Simulation summary

rev-vdW-DF2 run on trigonal Ga₃AlSe₂S₂ in P3m1, ε_[1-100] = +1.2%, uniaxial finished: harmonic mean of the directional hole effective masses = 0.355 mₑ, total energy per atom referenced to zero strain = 0.865 meV per atom, uniaxial stress σ (positive in tension) = 1.084 GPa
HLE17 run on trigonal CsCdIrCl₆ in P312, cell parameters taken from CsMgIrCl₆ (remark: doubtful) finished: harmonic mean of the directional hole effective masses = 3.963 mₑ
DFT (PBEsol) run on tetragonal Ca₂OS in I-42d finished: harmonic mean of the directional hole effective masses = 2.575 mₑ
DFT (r2SCAN) run on NiAs-type magnesium telluride, ε_[1-100] = +0.5%, uniaxial finished: harmonic mean of the directional hole effective masses = 0.344 mₑ, total energy per atom referenced to zero strain = 0.133 meV per atom, uniaxial stress σ (positive in tension) = 0.331 GPa
DFT (PBEsol) run on hexagonal CsBrCl₂ (cesium dichlorobromide) in P6₃/mmc, (0001) in-plane biaxial strain of +2% (remark: doubtful) finished: harmonic mean of the directional hole effective masses = 2.106 mₑ
r2SCAN+D3(BJ) run on orthorhombic PSeF₃ in Pmn2₁, at p = 8 GPa finished: harmonic mean of the directional hole effective masses = 1.034 mₑ
LAK run on monoclinic Hf₃Si₂GeN₈ in Cm, at p = 10 GPa (remark: doubtful) finished: harmonic mean of the directional hole effective masses = 0.782 mₑ
r2SCAN+rVV10 run on orthorhombic SnO (tin monoxide) in Pmn2₁, sheared by +2.25% between the [100] and [001] axes finished: harmonic mean of the directional hole effective masses = 0.717 mₑ
DFT (r2SCAN) run on chalcopyrite magnesium silicon phosphide finished: harmonic mean of the directional hole effective masses = 0.370 mₑ, optical transition energy (median) = 5.016 eV
r2SCAN+D3(BJ) run on triclinic C₁₄H₁₂O₈S₄ in P-1, ε_[100] = +2.4%, uniaxial finished: harmonic mean of the directional hole effective masses = 2.251 mₑ, total energy per atom referenced to zero strain = 0.217 meV per atom, uniaxial stress σ (positive in tension) = 0.308 GPa
MS2 run on α-tin selenide in Pnma, sheared by +6.75% between the [100] and [001] axes finished: harmonic mean of the directional hole effective masses = 0.296 mₑ; vs experiment: unstrained SnSe (orthorhombic, distorted NaCl, Pnma): hole mass = 0.15 m_e
DFT (PBEsol) run on argyrodite Li₆PO₅Br, (001) in-plane biaxial strain of +1% (remark: doubtful) finished: harmonic mean of the directional hole effective masses = 2.438 mₑ